When K2SI3Br3 (space group No. 42) is calculated with mTASK, the median ħω of optical transitions is 3.205 eV. We ran vdW-DF on Sr2CaGa2As4 (space group C2/m) (on the lattice of Sr2CaIn2As4) and found that its DOS within ~0.2 eV of EF is 0.074 states/eV per atom.